Calculated properties

crystal & case & theory & remark & T$_{max}$ of the ALD window (temperature scan from 50 to 400 °C) [°C] \\
\hline
thermal ALD of Ni on Ni(111) from Ni(Me-amd)2, then H2O & doses: 10 Pa for 2 s then 100 Pa for 10 s, with 5 s purges, Me-amd: N,N'-dimethylacetamidinate & a mean-field microkinetic model on r²SCAN+rVV10//rev-vdW-DF2 (worse than guessing on published processes) & this model missed its lab check; the model has no sink for the precursor's carbon, so any that stays limits growth; no sign that the precursor is stable & 400 \\